DFT results

| Formula | Symmetry | Method | Remark | Average volume per atom [Å3/atom] |
|---|---|---|---|---|
| tetragonal Mn3MoCo4 intermetallic | I4/mmm, no. 139 | PBEsol | doubtful | 11 |